Calculated properties

Y₃Cu₂Ga [P4/mmm, tetragonal] | DFT (r2SCAN) | EFG V_zz (Cu): 0.65 ×10²¹ V/m² | η_Q(Cu): 0.00 | Cu quadrupolar coupling magnitude: 3.48 MHz | highest ν_NQR(Cu): 1.74 MHz | EFG V_zz (Ga): -3.78 ×10²¹ V/m² | η_Q(Ga): 0.00
FrK2VO4 [I-42m] | r2SCAN+U | EFG V_zz (V): 0.41 ×10²¹ V/m² | η_Q(V): 0.00 | V quadrupolar coupling magnitude: 0.511 MHz | highest ν_NQR(V): 0.109 MHz | EFG V_zz (O): 1.50 ×10²¹ V/m² | η_Q(O): 0.84
CsYVCl₆ [P312, trigonal] | r2SCAN+U+rVV10 | EFG V_zz (Cs): -7.12 ×10²¹ V/m² | η_Q(Cs): 0.00 | Cs quadrupolar coupling magnitude: 0.590 MHz | highest ν_NQR(Cs): 0.126 MHz | EFG V_zz (Y): 1.16 ×10²¹ V/m² | η_Q(Y): 0.00
C₃H₆F₃O₃SSe₂ [P1̄, triclinic] | r2SCAN+rVV10 | EFG V_zz (S): 2.68 ×10²¹ V/m² | η_Q(S): 0.06 | S quadrupolar coupling magnitude: 4.49 MHz | highest ν_NQR(S): 2.25 MHz
YNiPb [Pnma, orthorhombic] | DFT (r2SCAN) | EFG V_zz (Y): -1.35 ×10²¹ V/m² | η_Q(Y): 0.59 | EFG V_zz (Ni): 2.24 ×10²¹ V/m² | η_Q(Ni): 0.72 | Ni quadrupolar coupling magnitude: 8.76 MHz | highest ν_NQR(Ni): 4.74 MHz
CaLaNiCu [Amm2, orthorhombic] | DFT (r2SCAN) | EFG V_zz (Cu): -3.45 ×10²¹ V/m² | η_Q(Cu): 0.85 | Cu quadrupolar coupling magnitude: 18.4 MHz | highest ν_NQR(Cu): 10.2 MHz
Cs₂SnSb₂S₆ [P3̄, trigonal] | r2SCAN+rVV10 | EFG V_zz (Cs): -4.98 ×10²¹ V/m² | η_Q(Cs): 0.00 | Cs quadrupolar coupling magnitude: 0.413 MHz | highest ν_NQR(Cs): 0.089 MHz | EFG V_zz (Sn): -1.28 ×10²¹ V/m² | η_Q(Sn): 0.00
Co₇Ir [Fm3̄m, cubic] | DFT (r2SCAN) | EFG V_zz (Ir): 0.00 ×10²¹ V/m²